Simulation summary

## (2×1)-reconstructed Si(100) carrying one H on every dimer atom, etch step (*Ge)2(*GeH)SiF + HF(g) + H2O(g) → (*Ge)(*GeH)SiF2 + *GeH + H2O(g) (HF breaking the Si-Ge back bond, with H2O as the proton's relay; Ge in place of three of the site's Si neighbours), 1.18 nm^2 surface supercell
HSE06-D3(BJ)//r²SCAN+rVV10 results
remark: r2SCAN+rVV10 missed its lab check on barriers; a higher saddle may lie on the way; the saddle covers only a later part of the step; the saddle covers only part of the step
ETS − E_products(ads): 1.26 eV